DFT results

S1 Sb4 Te5 in #12, isolated sheet, 2 layers thick
functional: HLE16
ionization potential: 6.0 eV

Mg2Nb2O7 in P-1, neutral O vacancy (site 5 of 7), 44-atom cell, from the pure elements
functional: r2SCAN
formation energy: 5.9 eV

CuZnP2O7 in C2, F substituting for O (site 1 of 4), 1 in 28
functional: PBEsol
remark: doubtful: the cell's symmetry or starting geometry may have kept it from a lower structure
theoretical gap between filled and empty levels: 0.000 eV

In3 Pd4 in #148, Sn dopant on an In site, on 1 of 12 sublattice sites
functional: LDA
density of states within about 0.4 eV of the Fermi level: 0.352 states/eV per atom

Pb4 S1 Se1 Te2 in #12
functional: PBEsol
remark: doubtful
electron effective mass: 0.12 m_e

Mo1 Se1 Te1 in #44, S dopant on a Se site (site 2 of 2), on 1 of 8 sublattice sites
functional: PET-OMat-S (machine-learned potential)
remark: doubtful: it includes the strain energy of another functional's geometry
substitution energy: -0.3 eV

Ir2 Pt1 Ti3 in #123
functional: HSE06
theoretical band gap: 0.0 eV

BC2V6 in R-3
functional: r2SCAN
volume: 11 Å³/atom

Rh1 Ru5, (100)-oriented film, t_film ≈ 12 Å, surface ∥ parent {10-11}_hex, Ag replacing the outermost Ru
functional: HSE06
theoretical band gap: 0.0 eV

Mg3RhZn8 in R3m
functional: LDA
remark: doubtful: it includes the strain energy of another functional's geometry
formation energy: -0.2 eV/atom

Cl1 H1 Lu1, O dopant on a H site in a sheet, on 1 of 8 sublattice sites
functional: HSE06
remark: doubtful
work function: 3.8 eV

Al3 Cu2 Fe4 Ga3 in #139
functional: PBEsol
density of states within about 0.4 eV of the Fermi level: 0.869 states/eV per atom
spin polarisation near the Fermi level: -2.61 %
largest spin moment on one atom: 0.033 μB
energy of mixing from Fe2CuAl3 and Fe2CuGa3 in the P4/mmm structure: 2.848 meV/atom

Hf2 O8 Ti1 Zr1 in #82, neutral Zr on the Hf site (8-fold site), supercell of 48 atoms
functional: r2SCAN+D3(BJ)-ATM
theoretical widest gap near the Fermi level: 3.880 eV
theoretical gap between filled and empty levels: 3.880 eV

galena (PbS) in #225
functional: HSE06
longitudinal speed of sound in a polycrystal: 3.678 km/s
transverse speed of sound in a polycrystal: 2.097 km/s
elastic Debye temperature: 232.5 K
expt.: longitudinal speed of sound 3460 m/s (NaCl type), transverse speed of sound 1910 m/s (NaCl type), Debye temperature 229 K (rock salt, 300 K)

Ba3 Hg1 P4 Zn1 in #8
functional: vdW-DF-C09
formation energy: -0.9 eV/atom

Br6 Cu1 Zr1 in #5
functional: r2SCAN+D3(BJ)
lattice constant a: 6.649 Å
lattice constant b: 11.85 Å
lattice constant c: 6.456 Å

(001) Mg1 Y2 surface in #63, 10.8 Å slab
functional: r2SCAN
mean distance to the nearest neighbour: 3.288 Å
distance between the film's outermost nuclei: 8.372 Å
shortest distance between two atoms: 3.256 Å

KTe in P63/mmc, (11-20) surface, 5.6 Å film
functional: LDA
theoretical band gap: 1.0 eV

(010) Ag1 Cs2 Cu1 O4 surface in #38, 7.8 Å slab
functional: HSE06
ionization potential: 4.8 eV

As1 Ca1 H1 Zn1 in #166
functional: mBEEF
remark: doubtful: it includes the strain energy of another functional's geometry
formation energy: -0.7 eV/atom

Sb3 Sc10 Te3 in #189
functional: r2SCAN+SOC
density of states within about 0.4 eV of the Fermi level: 0.757 states/eV per atom

L12 MnNi3, Cd dopant on a Mn site, on 1 of 8 sublattice sites
functional: GAM
density of states within about 0.4 eV of the Fermi level: 1.035 states/eV per atom
spin polarisation near the Fermi level: -46.24 %
net spin moment of the cell: 38.18 μB
largest spin moment on one atom: 3.602 μB

Sc2ZrO in P63/mmc, (10-10) surface, 5.4 Å film
functional: r2SCAN+D3(BJ)
surface energy: 1.8 J/m2

Al5 Cu2 in #166, In dopant on an Al site (next to 12 Al), on 1 of 35 sublattice sites
functional: r2SCAN+rVV10
substitution energy: 0.9 eV